DFT results

Within DFT (r2SCAN), hexagonal Y2Fe17 in P63/mmc is found to have an average Bader volume per Y atom of 14.7 Å³ and an average Bader volume per Fe atom of 13.7 Å³.